We ran HSE06 on r²SCAN geometries on an O atom (bonded to 3 Ga; 2.77 Å from the defect) at interstitial H (charge -1; as H on metal; nearest metals Ga at 1.6 Å, Ga at 2.0 Å, Ga at 3.1 Å, Ga at 3.6 Å and Ga at 3.6 Å) in amorphous Ga2O3 (remark: such values missed their lab check; a learned potential made the glass; usually not the lowest form at this charge) and found that its quadrupole coupling C_Q of ¹⁷O is 6.55 MHz.
When randomly placed S atoms on Si sites in TiSi2 in Fddd (2.9 per 100 lattice sites, or 4% of the Si sites, atoms at rest, averaged over directions) is calculated with LDA + Kubo-Greenwood on PBEsol geometries (remark: the extrapolation to zero broadening is over 20% unsure), the residual resistivity is 15.6 μΩ cm and the residual resistivity per defect concentration is 5.5 μΩ cm per % of sites.
We ran r2SCAN on a Sc-on-Si substitution (ScSi) in zinc-blende silicon carbide (μ_tot(q = 0) = 1 μB, μ_tot(q = -1) = 0 μB) (remark: such energies were too low in their lab check) and found that its vertical emission energy if radiative (electron capture at charge 0) is 1.03 eV and its vertical photoionization energy (hole release from charge 0) is 0.69 eV.
When AlP (F-43m) with Cd on 1.56% of the Al sites (3.8×10²⁰ cm⁻³) (periodic array of neutral dopants, at the undoped r2SCAN lattice, no spin-orbit coupling) is calculated with r2SCAN (remark: not checked against measurements; its carriers are neither clearly free nor bound), the shift of the conduction band edge on doping (aligned at the host's cores) is 0.029 eV, the spectral weight kept by the conduction band edge is 99 % and the share of the conduction band edge on Cd is 0.7 %.
We ran r²SCAN on HSE06 geometries on the F-Cl pair (FO–ClO) in corundum (aluminum oxide) (charge -1, spin 1/2, about C1 symmetry, nucleus: Cl with 4 Al at 2.20 to 2.43 Å and 1 F at 2.37 Å, part of the defect, 2.43 Å from the atom with the most spin) (remark: this charge is never the stable one) and found that its quadrupole coupling eQVzz/h of ³⁵Cl is 15.2 MHz and its net spin on the atom (in its Voronoi cell) is 0.024 electrons.
We ran binary-encounter-Bethe (BEB) theory on G0W0 levels//ωB97X-D3(BJ) on gaseous SnCl2(NH2) (name: amidodichlorotin) (remark: this method missed its lab check) and found that its peak total electron-impact ionization cross section is 13.7 Å².
We ran PBEsol on monolayer NbOBr₂ (NbOI₂ type) (at +2% strain along the metal-oxygen chain axis with the other axis held, in a form with the cell's two metals shifted opposite ways, on the polar form's lattice) (remark: not checked against measurements) and found that its energy relative to the polar form is 14.10 meV per 8-atom cell.
We ran r²SCAN+rVV10 on perovskite BaTiO₃ with 2 Ba replaced by La and 2 Ti by Ga in a supercell of 8 formula units (one quasirandom arrangement, vanishing stress tensor, sp. gr. Cm) (remark: not checked against measurements) and found that its share of O in the valence band edge is 0.98, its share of Ti in the conduction band edge is 0.91 and its share of O in the conduction band edge is 0.07.